Computed values

formula; symmetry; case; method; remark; result
Si; -; Ir(i) defect, most favourable atomic arrangement for each defect charge; r2SCAN; -; "relaxation volume in charge state 0 11.8 Å^3; lowest (most negative or least positive) strain derivative of the formation energy among defect orientations, (001) biaxial tension, q = 0 -104 meV/%; biaxial strain coefficient of the defect formation energy ((001) plane, tensile positive), highest value over all orientations, charge state 0 -63 meV/%; strain derivative of the defect formation energy for uniaxial stress along [110] (tensile strain positive), charge state 0, minimum over defect orientations -64 meV/%; dE_f/dε for uniaxial stress ∥ [110] (ε > 0 in tension, q = 0, max. over orientations) -12 meV/%"
4H-SiC; P6_3mc, hexagonal; K(i) defect, in the lowest-energy configuration along its migration path; r2SCAN; "depends on the cell's size; not checked against measurements"; "relaxation volume in charge state +1 with the Fermi level at the valence band maximum 20.2 Å^3; relaxation volume (charge state +1, electron reservoir at the CBM) 20.6 Å^3"
quartz (SiO2); P3_221, trigonal; B(Si)–C(O) pair, most favourable atomic arrangement for each defect charge; r2SCAN; not checked against measurements; relaxation volume in charge state 0 -8.6 Å^3
L12 Al3Sc; -; W(Sc) defect; RPBE; not checked against measurements; "relaxation volume ΔV_rel -10.7 Å^3; rate of change of formation energy with (001) in-plane biaxial tensile strain 87 meV/%; strain derivative of the defect formation energy under uniaxial tension along [100] 36 meV/%"